Stillinger-Weber (force field) run on Cd8S3Te5 (P3m1, #156) finished: cell volume per atom = 30.3 Å^3/atom